Calculated properties

Calculations on a V_O⁰ center in LaYCu2O2Te2 (space group P4mm, No. 99) (32 atoms per supercell, pure elements as reference) with r2SCAN meta-GGA yield an energy of formation of 6.64 eV.